First-principles data

Compound	Symmetry	System	Theory	Electron affinity (EA) [eV]
ordered Mg0.5Zn0.5Se (11-20) surface	P3m1	film 4.1 angstroms in thickness	GGA-PBE	3.27
Cu2InAlO4	C2/m	(010) surface, 6.1 Å film	vdW-DF-C09	4.42